r2SCAN+D3(BJ) gives HfZrSe2Te2 (Cm) ((100) in-plane biaxial strain of +3%, no out-of-plane cell relaxation) (remark: without LO-TO splitting) a highest optical phonon frequency at Γ of 214 cm^-1. PET-OMAD-S (machine-learned potential) gives Zr2TaNbO8F2 (P2) (+0.75% (001) biaxial strain) (remark: without LO-TO splitting) a highest optical phonon frequency at Γ of 880 cm^-1. optPBE-vdW gives KMg4PAs2 (P4/mmm) (remark: without LO-TO splitting) a highest optical phonon frequency at Γ of 317 cm^-1. HISS predicts that Fe2Pd (Cmmm) (remark: doubtful: the run may have ended in a false, metastable or unconverged electronic or spin state; without LO-TO splitting) has a highest optical phonon frequency at Γ of 314 cm^-1.